DFT results

Within rev-vdW-DF2, the band of the O-H stretch of OH bonded to Si and Y (one mode per cell) at the reacting site before the step Y-O-H* + HfCl4 → Y-O-HfCl3* + HCl (earlier: YCp3 binds at O-H and loses Cp as CpH, then H2O replaces the grafted group's Cp with OH, releasing CpH (twice)) on SiO₂(101) (α-cristobalite, 4.9 single silanols/nm²) (slab model with a cell area of 1.6 nm²) (remark: not checked against measurements; one OH had gained or lost an atom beforehand, which the equation doesn't show) is found to have an out-of-plane IR intensity per cell of 26 km/mol.
The band of the Ta-Cl stretch of Cl bonded to Ta (one mode per cell) at the reacting site after the step TaCl5 → TaCl4* + Cl* on bare Ir(111) (1.0 nm² cell) was studied in rev-vdW-DF2 (remark: not checked against measurements; the product may have lower forms), where its out-of-plane IR intensity per cell equals 19 km/mol.
The band of the bend of OH bonded to Ga (one mode per cell) at the reacting site after the step O-H* + Si(OEt)4 → O-Si(OEt)3* + EtOH on amorphous InGaZnO4 with 6.9 OH per nm² (1.2 nm² cell) was studied in r2SCAN+rVV10 (remark: not checked against measurements; one small patch, and a learned potential made the glass; the product may have lower forms), where its out-of-plane IR intensity per cell equals 0.3 km/mol.
The band of the Si-Cl stretch of Cl bonded to Si (one mode per cell) on Si(111) with 100% of its topmost atoms present as Si–Cl (one Cl each) (slab model with a cell area of 1.2 nm²) was studied in r2SCAN+rVV10 (remark: not checked against measurements), where its out-of-plane IR intensity per cell equals 80 km/mol.
Within rev-vdW-DF2, the band of the symmetric Co-C stretch of CH bonded to two C and Co (one mode per cell) at the reacting site after the step CoCp(CO)2 → Co(C5H5)(CO)* + CO* on clean Mo(110) (slab model with a cell area of 1.1 nm²) (remark: not checked against measurements; the product may have lower forms) is found to have an out-of-plane IR intensity per cell of 0.8 km/mol.
The band of the Si-O stretch of O bonded to Al and Si (mixed with the Al-O stretch of O bonded to Al and Si; one mode per cell) at the reacting site after the step O-H* + SiMe3(NMe2) → O-SiMe3* + HNMe2 on (1-102)-oriented α-Al₂O₃ with a hydroxylated surface (4.1 terminal and 4.1 bridging OH sites/nm²) (slab model with a cell area of 1.2 nm²) was studied in rev-vdW-DF2 (remark: not checked against measurements; the product may have lower forms), where its out-of-plane IR intensity per cell equals 190 km/mol.
The band of the umbrella of CH3 bonded to N (mixed with the antisymmetric deformation of CH3 bonded to Si; 2 modes per cell) at the reacting site after the step SiMe3(NMe2) → SiMe3* + NMe2* on bare (010) facet of β-phase Ga₂O₃ (slab model with a cell area of 1.4 nm²) was studied in rev-vdW-DF2 (remark: not checked against measurements; the product may have lower forms), where its out-of-plane IR intensity per cell equals 0.2 km/mol.
The band of the N-H stretch of hydrogen-bonded NH bonded to two Si (the higher in wavenumber of 2 such; one mode per cell) at the reacting site after the step N-H* + SiHCl3 → N-SiHCl2* + HCl on β-Si3N4(0001) with 6.0 NH2 and 6.0 NH per nm² (1.5 nm² cell) was studied in DFT (PBEsol) (remark: not checked against measurements; the product may have lower forms; rough, from few k-points), where its total in-plane IR intensity per cell (both components added) equals 420 km/mol.
The band of the O-H stretch of OH bonded to three La (3 modes per cell) at the reacting site before the step O-H* + HfCl4 → O-HfCl3* + HCl on hydroxylated hexagonal La2O3(0001), with 10.0 OH per nm² (1.2 nm² cell) was studied in DFT (PBEsol) (remark: not checked against measurements; one of several forms of this termination; rough, from few k-points), where its total in-plane IR intensity per cell (both components added) equals 0.8 km/mol.
The band of the C-C stretch of CH bonded to two C and Ru (mixed with the C-C stretch of CH bonded to two C; the lower in wavenumber of 2 such; one mode per cell) at the reacting site before the step C5H5* + H* → CpH (earlier: CpH dissociates at a bond to H) on clean Ru(0001) (slab model with a cell area of 1.0 nm²) was studied in rev-vdW-DF2 (remark: not checked against measurements), where its out-of-plane IR intensity per cell equals 1.9 km/mol.